Simulation summary

HMgPRa [P3m1, #156], +1% (0001) biaxial strain, out-of-plane dimension fixed by r2SCAN (remark: doubtful: two programs disagree under PBEsol) → n<sub>e</sub> − n<sub>o</sub> -0.083
O<sub>6</sub>SnSrW [P312, #149] by vdW-DF2 → elastic modulus C<sub>33</sub> 86.15 GPa, elastic modulus C<sub>44</sub> 36.58 GPa, ν<sub>VRH</sub> 0.299, longitudinal wave speed c<sub>L</sub> in a polycrystal 4.886 km/s, transverse wave speed c<sub>T</sub> in a polycrystalline solid 2.614 km/s, θ<sub>D</sub> from elastic constants 348.8 K
Co<sub>2</sub>IrSi<sub>3</sub> [P4/mmm, #123] by PBEsol → lowest optical phonon frequency at Γ (imaginary shown as negative) 83.32 cm⁻¹
AlN<sub>7</sub>Sc<sub>6</sub> [R-3, #148] by PET-OMat-S (machine-learned potential) → elastic modulus C<sub>44</sub> 135.6 GPa, ν<sub>VRH</sub> 0.205, longitudinal wave speed c<sub>L</sub> in a polycrystal 9.660 km/s, transverse wave speed c<sub>T</sub> in a polycrystalline solid 5.886 km/s, θ<sub>D</sub> from elastic constants 866.5 K